Simulation summary

atomic Cl adsorbed on bare amorphous Al2O3, coverage 0.90 per nm²
functional: HSE06-D3//r²SCAN+rVV10
remark: not checked against measurements; one small patch, and a learned potential made the glass
Ead (negative values indicate attraction to the surface): -1.63 eV
adsorption energy per half Cl2 molecule consumed, free Cl2 as reference: -0.31 eV

β-phase Si3N4 (0001) surface with areal densities of 6.0 NH2/nm² and 6.0 NH/nm², band of the rock of NH2 bonded to Si (one mode per cell) at the reacting site after the step N-HfCl3* + NH3 → N-HfCl2(NH2)* + HCl (earlier: HfCl4 binds at N-H and loses Cl as HCl), simulation cell of 1.5 nm²
functional: r²SCAN+rVV10
remark: the product may have lower forms; less sure, as it couples to atoms that were held
proportion of the band due to the named motion: 61 %

surface reaction Si2H6* → SiH3SiH2* + H* on the Si-terminated MnP-type RhSi(011) surface (axes b < a < c)
functional: harmonic transition-state theory on optB88-vdW//rev-vdW-DF2
remark: the same calculation in rev-vdW-DF2 missed its lab check on barriers; no saddle, as the path falls straight to the products
log₁₀ of the forward rate constant kf (s⁻¹) at 200 °C: 12.3
log₁₀ of the forward rate constant kf (s⁻¹) at 300 °C: 12.5
log₁₀ of the forward rate constant kf (s⁻¹) at 400 °C: 12.5
log10 of the reaction probability per incident gas molecule at 300 °C: 0.0

alpha-quartz silicon(IV) oxide (P3221), hafnium–nitrogen defect pair (Hf_Si–N_O), charge +2, C1 symmetry, local vibrational mode: the only one, mainly a stretch of O-N
functional: r2SCAN
remark: its lab check passed, but had no case like this; may lie within the host's longitudinal optical band
change in harmonic vibrational frequency on ¹⁵N labelling of the ¹⁴N atom of the defect: -24.7 cm^-1
Δω_harm (¹⁶O → ¹⁸O at an O site 1.33 Å from the defect N): -27.0 cm^-1

InGaZnO4 (indium gallium zinc oxide) (P2/m), substitutional chromium on the gallium site (Cr_Ga), Ga and Zn ordered in rows, charge +1, spin 1, about Cs symmetry, nucleus: In with 6 O at 2.14 to 2.23 Å, 3.61 Å from the atom with the most spin, mean of 2 alike
functional: PBEsol on HSE06 geometries
remark: the isotropic part lacks core polarization
indium-115 isotropic HFC constant: 38.8 MHz
¹¹⁵In dipolar hyperfine coupling T (A∥ = A_iso + 2T): 1.60 MHz

extrinsic stacking fault on (1 1 1) with displacement vector 1/6[1 1 -2] on each of two planes in fcc Cu
functional: r2SCAN
remark: not checked against measurements
stacking fault energy: 0.053 J/m²

H-covered Si(100)-p(2×1) with all dimers doubly occupied (one H per dimer Si), C atom (in C5H6F3O2; bonded to 3 H and C) of reacted trifluoroacetylacetone (enol) (turned into C5H6F3O2 (with H from the slab, on Si)), adsorbed at an areal density of 0.85/nm²
functional: r²SCAN ΔSCF on r²SCAN+rVV10 geometries
remark: not checked against measurements; other products may be lower
core-level C 1s binding-energy shift (relative to C bonded to 3 H and C in gaseous Htfac): -1.75 eV
initial-state part of the C 1s shift (relative to C bonded to 3 H and C in gaseous Htfac): -0.82 eV
final-state (screening) part of the C 1s shift (relative to C bonded to 3 H and C in gaseous Htfac): -0.93 eV

surface-bound SiClI2 on (10-11)-oriented hexagonal MoSi2 with silicon termination
functional: rev-vdW-DF2
remark: the surface itself rearranges; some starts fell apart, so it may be short-lived
Bader charge on the adsorbate (net): -0.32 e
change in work function due to adsorption of one adsorbate per 1.07 nm²: -0.27 eV
highest harmonic vibrational frequency of the adsorbate: 499 cm^-1

gas-phase DI channel e⁻ + IrFCl → 2e⁻ + IrF⁺ + Cl
functional: PBE0-D3(BJ)//ωB97X-D3(BJ)
remark: not checked against measurements
thermodynamic energy threshold E_thr at 0 K: 13.49 eV

CuAl2 (copper dialuminide) (I4/mcm), helium diffusing interstitially, top of the minimum-energy path for diffusion along [001], 4 Al and 4 Cu in the coordination shell of He
functional: r2SCAN
ħω of He (softer of two modes perpendicular to the path, fixed host): 55 meV
higher vibrational energy ħω of He perpendicular to the migration path (host atoms fixed): 55 meV

amorphous multicomponent oxide with In, Ga and Zn cations in a mole ratio of 1:3:2, Ga atom (bonded to 4 O; 3.16 Å from the defect) at an O vacancy holding one H (charge +1; as H on metal; the missing O was bonded to 2 In and 1 Ga; nearest metals Ga at 1.8 Å, In at 2.1 Å, In at 2.2 Å, Ga at 3.1 Å and Ga at 3.2 Å)
functional: r2SCAN
remark: such values missed their lab check; a learned potential made the glass
⁷¹Ga C_Q: 17.6 MHz
η (EFG): 0.86

TiN(001)/m-ZrO2(010)/TiN(001) (+5.5 O/nm²), O atom (bonded to 2 Ti at 1.93 to 2.07 Å and 1 Zr at 2.13 Å; 2.0 Å into the monoclinic ZrO2(010) from the electrode's outer plane) in a stack
functional: LAK ΔSCF on r²SCAN geometries
remark: atoms' shifts narrowly missed their lab check; one small model of the interface; the shift's zero is unsure by a few tenths of an eV
EB − ⟨EB⟩ for O 1s (average taken in monoclinic ZrO2(010), 3–5.5 Å from the metal): -0.79 eV

the gas-phase ion-pair formation e⁻ + TiMe3 → TiMe2⁺ + CH3⁻ + e⁻
functional: B2GP-PLYP-D3(BJ)//ωB97X-D3(BJ)
remark: not checked against measurements
thermodynamic energy threshold E_thr at 0 K: 9.44 eV

C11b MoSi2(110) / about 10 Å of melt-quenched TaN / C11b MoSi2(110) junction, lowest-energy of 3 small samples, layers listed bottom to top, close-packed rows parallel
functional: r2SCAN
remark: a learned potential made the glass
Bader charge of interlayer N, averaged over atoms: -1.70 e
Bader charge of interlayer Ta, averaged over atoms: 1.76 e

gas-phase reaction MoCl5 + B(OH)(OSiH3)2 → Mo(OB(OSiH3)2)Cl4 + HCl, second reactant: a molecular model of boron's hydroxyl; surface modeled: silica
functional: ωB97X-D3(BJ)
length of the first reactant's molybdenum–chlorine bond undergoing reaction: 2.28 Å
Mayer bond order of the reacting Mo-Cl bond in the first reactant: 1.13
q(Mo) (Hirshfeld, reactant 1): 0.65 e
reacting H-O bond distance in reactant 2: 0.96 Å
Mayer bond order of the reacting H-O bond in the second reactant: 0.91

a-HfO2 slab with 6.7 surface OH per nm², reaction O-H* + InMe3 → O-InMe2* + CH4 (InMe3 = trimethylindium), supercell area of 1.19 nm²
functional: ωB97M-V//r²SCAN+rVV10
remark: not checked against measurements; one patch of a glass that a learned potential made
reaction energy to the adsorbed products, relative to the separated reactants: -1.92 eV
reaction energy including product desorption, relative to the separated reactants: -1.80 eV
E_des of the gaseous product: 0.12 eV

interstitial H in non-crystalline In2O3, site-averaged
functional: HISS
remark: a learned potential made the glass; leaves out levels buried in the valence band, so may be too shallow
filled Kohn-Sham level of H relative to the conduction band minimum, charge -1: -2.33 eV

Ti_Si at the (011) twin boundary in C54 TiSi2, one antisite atom per 1.13 nm², with a the shortest axis and c the longest
functional: RPBE
remark: not checked against measurements; the fracture surfaces are metastable
change in interfacial cohesion per antisite atom from the Rice-Wang thermodynamic model (negative = embrittling), antisite atom relaxed to its most stable site on either fracture surface: -0.77 eV

individual C atom on the (111) surface of Ni
functional: RPBE
remark: the same calculation in r2SCAN+rVV10 missed its lab check on barriers
minimum activation energy for surface diffusion by hopping: 0.303 eV

SiN(C(CH3)(NCH3))(CH3)(ad) on the ruthenium (10-15) crystal face
functional: rev-vdW-DF2
Bader charge on the adsorbate (net): 0.35 e
change in work function due to adsorption of one adsorbate per 1.35 nm²: -1.11 eV
highest harmonic vibrational frequency of the adsorbate: 3066 cm^-1

antipolar Pbca-Hf0.5Zr0.5O2 with 6.25% of the host cations replaced by silicon, coherent with the (001) plane of the polar phase at -1% biaxial strain, in its own most stable orientation, one SQS supercell (Hf15Zr15Si2O64)
functional: r²SCAN+rVV10
effective coordination of Si atoms: 4.6
average bond length of Si: 1.763 Å
effective coordination of Hf atoms: 6.8
average bond length of Hf: 2.133 Å
effective coordination of Zr atoms: 6.7
average bond length of Zr: 2.145 Å

β-carborundum, substitutional platinum on the carbon site (Pt_C)
functional: G0W0@r²SCAN + r²SCAN relaxation energies
remark: spin-orbit coupling matters here, and is left out; less sure for a partly filled d or f shell; a charge may not be stable; not converged with the cell's size; not checked against measurements
ε(2+/+) − Ev: 1.89 eV
ε(+/0) − Ev: 2.16 eV

aqueous reaction in which HCl breaks the Ge-Ge bond of the Ge model cluster Ge(GeH3)(OH)2-GeH3, direct reaction with 1 M pre-associated etchant without forming an adduct, 3 extra explicit solvent waters
functional: LC-ωPBE-D3(BJ)/SMD//B3LYP-D4
remark: this method missed its lab check
Gibbs free energy of the reactant complex relative to the separated reactants at 25 °C: 3.9 kJ mol⁻¹
free energy ΔG at 25 °C of the first activated complex, in which Ge-Cl forms as Ge-Ge breaks, taking the separated reactants as zero: 141.3 kJ mol⁻¹
G_rel of the intermediate after bond scission and attachment of a new group to the center (25 °C, reference: separated reactants): 134.8 kJ mol⁻¹
product-complex free energy at 25 °C, referenced to the free reactants: -12.4 kJ mol⁻¹

the aqueous cleavage of the Ge-O bond of GeCl3-OGeH3 (a cluster model of GeO2) by HF, 3 further explicit waters, etchant at 1 mol/L, associative path
functional: ωB97M-V/SMD//B3LYP-D4
remark: this method missed its lab check; the change with temperature is unreliable
activation free energy at 80 °C (largest rise from the reactants or any earlier minimum): 54.4 kJ mol⁻¹
log10 of the reaction rate per bond in 1/s from the Eyring equation at 80 °C with 1 M etchant: 4.8